When intermetallic GaAl₁₂ in R3̄m, #166 is calculated with DFT-r2SCAN, the E_form is 0.01 eV atom⁻¹. When the (201) facet of MgMo₂Si₂ (magnesium molybdenum silicide) in P4/mbm, #127 is calculated with DFT-r2SCAN, the E_vac − E_F is 4.50 eV. We ran r2SCAN (on a learned potential's structures, which DFT didn't relax again where its forces were small, with any size correction from that potential's own relaxations) on HfO2 in Pbca (ion: Cu, by: interstitial, directions: 1) and found that its copper interstitial migration energy along the most favorable pathway is 1.88 eV. We ran DFT-r2SCAN on the (111̄) facet of MgFe₂O₄ (magnesium iron oxide) in P2/c, #13 (remark: may be polar) and found that its E_surf is 1.63 J/m2.